First-principles data

## one N2 molecule on free-standing monolayer h-BN with a ten-atom hole (two fused rings) whose 8 rim atoms each carry one H, the relaxed defect's two sides differ, and one is called the upper
rev-vdW-DF2 on r²SCAN+rVV10 geometries results
remark: r2SCAN+rVV10 missed its lab check on the few such cases measured; partly strain, at r2SCAN+rVV10's lattice constant
energy at the translocation transition state relative to the isolated gas species and membrane: 0.151 eV
barrier to pass through the sheet from its physisorption well on the upper side: 0.26 eV